Simulation summary

We ran HSE06 on Sr$_4$IrAu (P4/mmm) and found that its mean density of states in a window of roughly ±0.2 eV centred on E$_F$ is 0.218 states/eV per atom. When the (10$\bar{1}$0) facet of Ca$_2$Pd$_4$InSn (P$\bar{3}$m1) (7.9 Å film) is calculated with r2SCAN+SOC (remark: doubtful), the mean density of states in a window of roughly ±0.2 eV centred on E$_F$ is 0.468 states/eV per atom. When a (100)-oriented film of Zr$_4$N$_5$ (about 11 Å thick, with P for the outermost N) is calculated with r²SCAN, the mean density of states in a window of roughly ±0.2 eV centred on E$_F$ is 0.162 states/eV per atom. When the (11$\bar{2}$0) facet of Sc$_4$Ir$_3$Ag (R$\bar{3}$m) (6.8 Å film) is calculated with PBEsol, the mean density of states in a window of roughly ±0.2 eV centred on E$_F$ is 0.656 states/eV per atom. We ran optPBE-vdW on the (110) surface of Ta5Nb4Pd (P4/mmm) (9.3 Å film) and found that its mean density of states in a window of roughly ±0.2 eV centred on E$_F$ is 1.108 states/eV per atom. When LaRhPdSi$_2$ (I$\bar{4}$m2) is calculated with PBEsol, the mean density of states in a window of roughly ±0.2 eV centred on E$_F$ is 0.767 states/eV per atom, the G$_{VRH}$ is 56.43 GPa, the VRH-averaged elastic modulus E is 148.5 GPa, the elastic stiffness coefficient c$_{11}$ is 191.4 GPa, the elastic stiffness coefficient c$_{12}$ is 77.73 GPa and the elastic stiffness coefficient c$_{13}$ is 118.9 GPa. When the (11-20) surface of YHfPt4Ga2 (P-6m2) (6.4 Å film) is calculated with HSE06, the mean density of states in a window of roughly ±0.2 eV centred on E$_F$ is 0.441 states/eV per atom. We ran r²SCAN on a (110)-oriented film of ScZrPtPd (about 9 Å thick, with Cu for the outermost Pd) and found that its mean density of states in a window of roughly ±0.2 eV centred on E$_F$ is 0.802 states/eV per atom. When the (100) facet of ScZrTi$_2$P$_2$ (I4mm) (5.5 Å film) is calculated with LDA, the mean density of states in a window of roughly ±0.2 eV centred on E$_F$ is 1.362 states/eV per atom. We ran HSE06 on the (001) facet of ScNiP (Pnma) (10.5 Å film) and found that its mean density of states in a window of roughly ±0.2 eV centred on E$_F$ is 0.319 states/eV per atom. When the (110) facet of Hf$_2$RhAu$_3$ (P4mm) (9.8 Å film) is calculated with TM, the mean density of states in a window of roughly ±0.2 eV centred on E$_F$ is 0.475 states/eV per atom. When the (001) facet of Ca$_3$MgIn (Cmcm) (5.4 Å film) is calculated with r²SCAN, the mean density of states in a window of roughly ±0.2 eV centred on E$_F$ is 0.758 states/eV per atom. We ran LDA on the (110) facet of AuAg$_4$ (I4/mmm) (4.1 Å film) and found that its mean density of states in a window of roughly ±0.2 eV centred on E$_F$ is 0.353 states/eV per atom. We ran PBEsol on the (110) surface of CaZn2Al2 (P4/nmm) (4.1 Å film) and found that its mean density of states in a window of roughly ±0.2 eV centred on E$_F$ is 0.583 states/eV per atom. When the (10-10) surface of URhIn (P-62m) (12.3 Å film) is calculated with PBEsol, the mean density of states in a window of roughly ±0.2 eV centred on E$_F$ is 2.167 states/eV per atom, the spin polarization near the Fermi level is 61.11 % and the highest spin moment of any atom is 1.956 μB. When Ge3C2 (Imm2) is calculated with PBEsol, the mean density of states in a window of roughly ±0.2 eV centred on E$_F$ is 0.084 states/eV per atom. We ran PBEsol on the (001) face of K2IrCl2Br4 (C2/m, #12) (17.5 Å slab) and found that its mean density of states in a window of roughly ±0.2 eV centred on E$_F$ is 0.730 states/eV per atom, its spin polarization near the Fermi level is -53.73 % and its highest spin moment of any atom is 0.515 μB. When the (10$\bar{1}$0) facet of SrNiSi$_2$ (R$\bar{3}$m) (6.7 Å film) is calculated with PBEsol (remark: doubtful), the mean density of states in a window of roughly ±0.2 eV centred on E$_F$ is 0.546 states/eV per atom. We ran rev-vdW-DF2 on the (110) facet of Ba$_2$Ca$_3$Ag$_2$ (C2/m) (4.2 Å film) and found that its mean density of states in a window of roughly ±0.2 eV centred on E$_F$ is 0.804 states/eV per atom. When the (111) facet of AuCu3-type YSn$_3$ (Pm$\bar{3}$m) (5.4 Å film) is calculated with PBEsol (remark: doubtful), the mean density of states in a window of roughly ±0.2 eV centred on E$_F$ is 0.706 states/eV per atom. We ran r²SCAN on a (100)-oriented film of iron digermanide (FeGe$_2$) (about 9 Å thick) and found that its mean density of states in a window of roughly ±0.2 eV centred on E$_F$ is 0.540 states/eV per atom, its spin polarization near the Fermi level is -19.20 % and its highest spin moment of any atom is 2.236 μB. When the (100) facet of ordered W$_{0.75}$Mo$_{0.25}$ (I4/mmm) (6.7 Å film) is calculated with PBEsol (remark: doubtful), the mean density of states in a window of roughly ±0.2 eV centred on E$_F$ is 0.856 states/eV per atom. We ran rev-vdW-DF2 on 2H-vanadium(IV) sulfide (P6$_3$/mmc) and found that its mean density of states in a window of roughly ±0.2 eV centred on E$_F$ is 0.561 states/eV per atom, its spin polarization near the Fermi level is -34.80 % and its highest spin moment of any atom is 0.702 μB. We ran vdW-DF3-opt2 on the (110) facet of La$_2$Sb (Pnma) (8.1 Å film) and found that its mean density of states in a window of roughly ±0.2 eV centred on E$_F$ is 1.113 states/eV per atom.